{"formula": "CdBe4Se5", "sg": "I-4m2, tetragonal", "xc": "GGA-PBE", "c13 [GPa]": 48.70, "c33 [GPa]": 115.1, "c44 [GPa]": 44.92, "ν_VRH": 0.258, "isotropic aggregate V_P [km s⁻¹]": 5.087, "polycrystalline transverse sound velocity [km s⁻¹]": 2.903}